At the SCAN+rVV10 level, ZrAgAl2 [P4/mmm] shows a volume of 17.3 Å³ per atom. At the DFT-LDA level, In4AlAs5 [#119] (remark: doubtful: it includes the strain energy of another functional's geometry) shows a formation energy of -0.26 eV per atom.